Simulation summary

Q: What does DFT-r2SCAN give for a Ga atom (bonded to 4 O; 3.29 Å from the defect) at interstitial H (charge -1; as H on metal; nearest metals Ga at 1.6 Å, Zn at 2.4 Å, Ga at 3.3 Å, Zn at 3.4 Å and Zn at 3.5 Å) in low-density non-crystalline InGaZnO4 (mass density 4.75 g/cm³) (remark: not checked against measurements; a learned potential made the glass; usually not the lowest form at this charge; without the cell's charged background, about 0.2 eV higher per unit of positive charge; with the core hole its sign may differ)?
A: The initial-state Ga 1s core-level binding energy shift relative to the Ga average in the defect-free film is -0.18 eV and the initial-state gallium 1s core-electron binding energy minus that of the same atom without the defect is -0.16 eV.